Zr2NbPd in P4/mmm, No. 123
functional: PET-OMAD-S (machine-learned potential)
bulk modulus: 127 GPa

Ca2BiAsO6 in Cmc21
functional: GGA-PBEsol
bulk modulus: 72 GPa

WPtAu in P4/nmm
functional: GGA-PBEsol
bulk modulus: 242 GPa

Ag3Cu2 in I4/mmm, No. 139
functional: MACE-MPA-0 (machine-learned potential)
bulk modulus: 94 GPa

Ni3CuAl3 in R3m, No. 160
functional: EAM (force field)
remark: doubtful: it relaxed to a cell whose proportions differ from the given one's by over 8%
bulk modulus: 68 GPa

Y2Se2Te in Immm, No. 71
functional: GGA-PBEsol
bulk modulus: 41 GPa

TaMn5 in Cmmm, No. 65
functional: PET-OMat-S (machine-learned potential)
bulk modulus: 154 GPa

Pt2Ag3 in P42/m, No. 84
functional: EAM (force field)
bulk modulus: 133 GPa

Fe2Ir2O7 in Fd-3m, No. 227
functional: GGA-PBEsol
remark: not the ground state
bulk modulus: 190 GPa

Cu2CdSiSe3Te in Cm, No. 8
functional: PET-OMat-S (machine-learned potential)
bulk modulus: 56 GPa

In3BNP3 in Cm, No. 8
functional: r²SCAN
bulk modulus: 96 GPa

Sc5Fe in P-1, No. 2
functional: r²SCAN
bulk modulus: 64 GPa

Ba3Se2Po in P-3m1, No. 164
functional: PET-MAD-S 1.6+D3(BJ) (machine-learned potential)
bulk modulus: 38 GPa

Cs3AlGa2Bi3H3 in R3, No. 146
functional: LDA
bulk modulus: 28 GPa

Y2GeSb in Cmcm, No. 63
functional: PET-OMAD-S (machine-learned potential)
bulk modulus: 68 GPa

Ca2Mn3ReO16 in Cm
functional: rVV10
bulk modulus: 25 GPa

MgRh4In3 in I4/mmm, No. 139
functional: GGA-PBEsol
bulk modulus: 165 GPa

V2WRh in P4/mmm
functional: GGA-PBEsol
bulk modulus: 254 GPa

Au3Ag2 in P4/m, No. 83
functional: EAM (force field)
bulk modulus: 144 GPa

Ta3Zn2N in P4132, No. 213
functional: GGA-PBEsol
bulk modulus: 225 GPa

Cu2Pd8Pt in C2/m
functional: EAM (force field)
bulk modulus: 180 GPa

La2CSe in R-3m, No. 166
functional: PET-OMat-S (machine-learned potential)
bulk modulus: 76 GPa

RuNi2Cu2Al5 in Amm2, No. 38
functional: r²SCAN
bulk modulus: 169 GPa

Sc2Rh4Zn2B in I4/mmm, No. 139
functional: HSE
bulk modulus: 162 GPa

LaLu5N6 in C2/m, No. 12
functional: r²SCAN
bulk modulus: 172 GPa

MgNb2C in Cm, No. 8
functional: r²SCAN
bulk modulus: 131 GPa

RbKH2I4 in I422, No. 97
functional: r²SCAN
bulk modulus: 10 GPa

ZnIn2Se4 in P-42m, No. 111
functional: vdW-DF-C09
bulk modulus: 43 GPa

Pd3Cu2 in I4/mmm
functional: GGA-PBEsol
bulk modulus: 190 GPa

Ir2RhAl4 in P2/m, No. 10
functional: PET-MAD-S 1.6 (machine-learned potential)
bulk modulus: 167 GPa

MnAlSi in Pnma
functional: PET-OMat-S (machine-learned potential)
bulk modulus: 183 GPa

Mg2ScCu in I4/mmm
functional: PET-OMat-S (machine-learned potential)
bulk modulus: 53 GPa